Calculated properties

We ran PBEsol on Sr2PtSiC6 (P-6m2) and found that its magnetic moment per atom is 0.0 μB per atom.
When TiNbP4 (Cm) is calculated with r2SCAN, the magnetic moment per atom is 0.0 μB per atom.
We ran HSE06+D3 on Ga2Te5(NH2)2 (P1) and found that its magnetic moment per atom is 0.0 μB per atom.
When alpha-hafnium nitride bromide is calculated with HSE06+D3, the magnetic moment per atom is 0.0 μB per atom.
We ran r2SCAN+rVV10 on MgAl2Se2S2 (R-3m) and found that its magnetic moment per atom is 0.0 μB per atom.
When KNO3 (P63/mmc) is calculated with r2SCAN, the magnetic moment per atom is 0.0 μB per atom.
When BaV3O6(AsO3)(TeO3) (P6_3) is calculated with PBEsol, the magnetic moment per atom is 0.0 μB per atom.
When La2Au6Si3 (P-62m) is calculated with r2SCAN, the magnetic moment per atom is 0.0 μB per atom.
When SrMg2N2 (P-3m1) is calculated with r2SCAN+rVV10, the magnetic moment per atom is 0.0 μB per atom.
When BaTi2O5 (C2) is calculated with r2SCAN, the magnetic moment per atom is 0.0 μB per atom.
When Cs2Tl2V2O7 (P-3m1) is calculated with r2SCAN, the magnetic moment per atom is 0.0 μB per atom.
When TiTa3B4 (Pmm2) is calculated with r2SCAN+rVV10, the magnetic moment per atom is 0.0 μB per atom.
When Tl3SI (P4mm) is calculated with r2SCAN, the magnetic moment per atom is 0.0 μB per atom.
We ran r2SCAN on CsLiBr2 (P4/nmm) and found that its magnetic moment per atom is 0.0 μB per atom.
We ran r2SCAN+rVV10 on Cs2ReCl6 (Fm-3m) and found that its magnetic moment per atom is 0.0 μB per atom.
When A-type lanthana is calculated with r2SCAN, the magnetic moment per atom is 0.0 μB per atom.
We ran r2SCAN on CoAs2O6 (P-31m) and found that its magnetic moment per atom is 0.0 μB per atom.
We ran rev-vdW-DF2 on 3R β-indium(III) selenide and found that its magnetic moment per atom is 0.0 μB per atom.
We ran r2SCAN on TcIr3PtBe3 (Amm2) and found that its magnetic moment per atom is 0.0 μB per atom.
We ran r2SCAN on CsNi2Sb2 (C2/m) and found that its magnetic moment per atom is 0.0 μB per atom.
When RbGeIBr2 (Amm2) is calculated with r2SCAN+rVV10, the magnetic moment per atom is 0.0 μB per atom.
We ran r2SCAN on BaSrO2 (I4_1/amd) and found that its magnetic moment per atom is 0.0 μB per atom.
We ran r2SCAN on Cr3Al2Si4 (C2) and found that its magnetic moment per atom is 0.2 μB per atom.
We ran r2SCAN on K2CuBAs2 (Cmcm) and found that its magnetic moment per atom is 0.0 μB per atom.
We ran r2SCAN+rVV10 on CsHBr2 (Cmce) and found that its magnetic moment per atom is 0.0 μB per atom.
We ran r2SCAN on LaIrH2 (Cmcm) and found that its magnetic moment per atom is 0.0 μB per atom.
When AlGeO3 (P-31m) is calculated with r2SCAN+rVV10, the magnetic moment per atom is 0.0 μB per atom.
When Li2BaCu (P-6m2) is calculated with r2SCAN, the magnetic moment per atom is 0.0 μB per atom.
We ran r2SCAN on Sr2Mg3In (P6_3/mmc) and found that its magnetic moment per atom is 0.0 μB per atom.
When AlS (P63/mmc) is calculated with r2SCAN+rVV10, the magnetic moment per atom is 0.0 μB per atom.
We ran r2SCAN+rVV10 on KIr2Sb2 (I4/mmm) and found that its magnetic moment per atom is 0.0 μB per atom.
We ran r2SCAN+rVV10 on Rb2ZrOS2 (Cmcm) and found that its magnetic moment per atom is 0.0 μB per atom.